Formula  Case  Functional  Remark  Additional specific resistance due to the solute [fΩ m²]  RA [fΩ m²]  Electron reflection coefficient R (mean) [%]  Landauer conductance per unit cross-sectional area [×10¹⁵ S/m²]
Sn at the Σ9 (114)[1-10] symmetric tilt boundary in face-centred cubic Ir  replacing Ir, 0.8 solute atoms per nm²  r2SCAN + Landauer transport  this method missed its lab check on pure metals' clean boundaries; a lower structure may exist; may not be converged  -0.014  0.536  52.3  0.9750